Q: What does r2SCAN+rVV10 give for the (11-22) surface of GaSnSb (P63mc)?
A: The surface energy is 0.64 J/m2.

Q: What does HSEsol give for orthorhombic GeSSe₂ (Pna2₁)?
A: The calculated band gap is 2.48 eV.

Task: estimate the r²SCAN result for tetragonal Nb₃NiSi₂ (I4/mcm).
Answer: net moment 0.00 μB/atom

Task: estimate the a study of an altermagnet's splitting in HSE06 (with r2SCAN's k-mesh correction) result for ScCrS3 (P6322) (remark: from a coarse k-mesh).
Answer: mean altermagnetic splitting in HSE06 0.038 eV

Task: estimate the derived from r2SCAN and from AFQMC on cohesion (with the RPA's size correction) result for rhombohedral BeMoN₄WZn (R3m).
Answer: cohesive energy by AFQMC per volume 0.581 eV/Å³

Task: estimate the isotropic Eliashberg theory in r2SCAN result for monoclinic GePd₅ (C2/m).
Answer: superconducting temperature by isotropic Eliashberg theory in r2SCAN 0.0 K

Task: estimate the HSE06 result for Cu2VO5 (Pnnm).
Answer: calculated least direct gap 2.00 eV, density 4.00 g/cm³ and energy above competing phases 123 meV/atom

Q: What does r2SCAN+rVV10 give for orthorhombic AlSb₂Zr₂ (Imm2)?
A: The density is 6.88 g/cm³, the energy above competing phases is 32 meV/atom, the cohesive energy is 4.95 eV/atom and the states at Fermi level is 0.35 per eV per atom.

Q: What does diffusion Monte Carlo on cohesion (with LDA's fixed nodes) give for rhombohedral BaCs₁₂I₁₄ (R3̄)?
A: The cohesive energy by diffusion Monte Carlo is 2.88 eV per atom.

Q: What does r²SCAN give for Sr2CoO4 (P21/c)?
A: The shear modulus is 40 GPa and the Young's modulus is 105 GPa.

Q: What does r²SCAN give for tetragonal In₂MnV (P4mm)?
A: The net moment is 0.21 μB/atom.

Q: What does r²SCAN give for orthorhombic Ag₂Au₃Ra (Cmmm) (no spin)?
A: The volume is 23.0 Å³/atom.

Q: What does r²SCAN give for Co4GaGe3 (R3)?
A: The net moment is 0.38 μB/atom.

Q: What does r²SCAN give for CaBi2SiO6 (P1)?
A: The net moment is 0.00 μB/atom.

Task: estimate the r²SCAN result for Cu2RuO4 (P-1).
Answer: largest atomic moment 1.05 μB, magnetisation 0.00 T and lead of parallel spins over the best other order -28 meV per magnetic atom

Q: What does HSE06 give for rhombohedral FeNi₂O₆Sb (R3)?
A: The largest atomic moment is 3.99 μB, the magnetisation is 0.56 T and the lead of parallel spins over the best other order is -37 meV per magnetic atom.

Task: estimate the r²SCAN result for monoclinic Au₆Ti (C2/m).
Answer: largest atomic moment 0.57 μB, magnetisation 0.00 T and size of the spin polarisation at Fermi level 0.00 %

Q: What does LAK give for tetragonal BaSi₂ (P4₂/nmc)?
A: The density is 2.84 g/cm³ and the energy above competing phases is 84 meV/atom.
Experiment gives BaSi2 (orthorhombic BaSi2 type, Pnma) a density of 3.54 g/cm³.

Q: What does r2SCAN+rVV10 give for tetragonal Cu₂GeS₆Sb₂(110) (I4̄2m)?
A: The surface energy is 0.39 J/m2.

Q: What does r²SCAN give for TiIn2Ge (Cmcm)?
A: The density is 6.67 g/cm³, the energy above competing phases is 220 meV/atom, the cohesive energy is 3.45 eV/atom and the states at Fermi level is 0.59 per eV per atom.

Task: estimate the r2SCAN+rVV10 result for orthorhombic GaNiS₄Sb (Pmc2₁).
Answer: largest atomic moment 1.42 μB, magnetisation 0.00 T and lead of parallel spins over the best other order -8.7 meV per magnetic atom

Q: What does r²SCAN give for monoclinic CrFe₄Mn₃Ti₃Zr(112) (Pm)?
A: The surface energy is 2.24 J/m2.

Q: What does r²SCAN give for orthorhombic CuIrNb(210) (Pnma)?
A: The work function is 4.84 eV.

Q: What does r²SCAN give for hexagonal BFeRe₂ (P6₃/mmc)?
A: The energy of formation is 0.15 eV/atom.